Within DFT-PBEsol, the Mn-Fe-Pd-Ni compound Mn$_{7}$FePd$_{6}$Ni$_{2}$ [C2] (remark: not the ground state) is found to have a density ρ of 9.106 g cm⁻³, an average distance from each atom to its closest neighbor of 2.601 angstrom, a unit cell dimension a of 5.650 angstrom, a unit-cell parameter b of 13.66 angstrom, a c-axis length of 5.654 angstrom and a lattice angle β of the conventional cell of 90.00 °.